First-principles data

Formula, Space group, System, Method, Remark, Result, experimental value
VPt, Pm-3m, on the lattice of VRu, r²SCAN, -, theoretical band gap 0.00 eV, -
PtIn6, P4/mmm, -, PBEsol, without LO-TO splitting, highest Γ-point phonon frequency 148 cm⁻¹, -
SiC, Imm2, -1.5% biaxial strain in the (001) plane, PET-OMat-S+D3(BJ) (machine-learned potential), -, "κl,avg (300 K) 253.7 W/m-K; Tr(κL)/3 at 300 K with zero isotopic mass variance 272.8 W/m-K", "unstrained SiC (6H, P63mc): thermal conductivity = 4.9 W/(cm K) (300 K)"
WMo5Nb6, "Imm2, orthorhombic", -, PET-MAD-S 1.6 (machine-learned potential), -, G_VRH 50.58 GPa; Hill Young's modulus EH 136.2 GPa; highest Gamma-point phonon wavenumber of the calculated cell 206.8 cm⁻¹; alloy formation enthalpy from the Fd-3m parent compounds NbW and NbMo 1.342 meV atom⁻¹; Poisson's ratio (Hill) 0.347; longitudinal wave velocity of the polycrystalline aggregate 4.630 km/s, -
CeMg2Si2-type Pd2BaAs2, -, -, HSE06, -, lowest optical-branch frequency at the BZ center (negative for an imaginary mode) 76.52 cm⁻¹, -
YSeO3F, P21/m, -1.5% uniaxial strain along [100], PET-MAD-S 1.6 (machine-learned potential), -, volume per atom 16.6 Å3/atom, -
NiMgO2, "P4/mmm, tetragonal", -, LDA, doubtful, volume per atom 8.5 Å3/atom, -
AlAgMg2S4, "I-42m, tetragonal", -, LDA, -, "relative permittivity εr (electronic contribution, averaged over directions) 4.994; isotropically averaged refractive index n(λ → ∞) 2.235; Δn (ne − no) -0.071", -
Al3Ga2TlAs6, "P3m1, trigonal", -, PBEsol, -, E_form -0.26 eV atom⁻¹, -
ordered In0.5Al0.5Pb, "P4/mmm, tetragonal", -, rev-vdW-DF2, -, electronic DOS in a window of about ±0.2 eV centered on the Fermi energy 0.458 states/eV per atom; mean Fermi speed 10.04 10⁵ m/s, -
In2Al4P3Sb3, P3m1, -, r²SCAN, -, volume per atom 26.5 Å3/atom, -
calcium nitride (Ca3N2), "P-3m1, trigonal", -1.2% equibiaxial strain in (10-10), HSE06, -, lowest optical-branch frequency at the BZ center (negative for an imaginary mode) 125.2 cm⁻¹, -
In3AlBa2O8, "P3, trigonal", -, PBEsol+D3(BJ), -, volume per atom 17.6 Å3/atom, -
NiLa2Ge3, "Pmm2, orthorhombic", -, PBEsol, -, lowest optical-branch frequency at the BZ center (negative for an imaginary mode) 39.01 cm⁻¹; electron-phonon coupling parameter 0.355; electronic mean free path at T = 300 K 4.971 nm, -
Ga6AuLa, "P4/mmm, tetragonal", under 5 GPa pressure, optB88-vdW, -, volume per atom 19.1 Å3/atom, -
ZnRh2Ti, "Pmmm, orthorhombic", -, rev-vdW-DF2, doubtful: it includes the strain energy of another functional's geometry, E_form -0.74 eV atom⁻¹, -